DFT results

We ran hybrid DFT (HSE06) on Rh replacing Si in beta-silicon carbide (3C polytype, charge 0, spin 1/2, about C3v symmetry, nucleus: C with 3 Si at 1.87 to 1.89 Å and 1 Rh at 1.99 Å, 1.99 Å from the atom with the most spin, mean of 3 alike) and found that its ¹³C hyperfine tensor eigenvalue with the smallest absolute value is 5.11 MHz, its A(¹³C) principal value (second largest in magnitude) is -5.86 MHz, its ¹³C hyperfine principal value Azz (largest in magnitude) is -6.65 MHz and its core polarisation term of the ¹³C isotropic HFCC is -2.63 MHz.

We ran hybrid DFT (HSE06) on a Hf substitutional in diamond (carbon) (charge -1, spin 1/2, about D2d symmetry, nucleus: C with 3 C at 1.49 Å and 1 Hf at 1.92 Å, 1.92 Å from the atom with the most spin, mean of 4 alike) and found that its ¹³C hyperfine tensor eigenvalue with the smallest absolute value is -9.07 MHz, its A(¹³C) principal value (second largest in magnitude) is -9.47 MHz, its ¹³C hyperfine principal value Azz (largest in magnitude) is -10.7 MHz and its core polarisation term of the ¹³C isotropic HFCC is 1.88 MHz.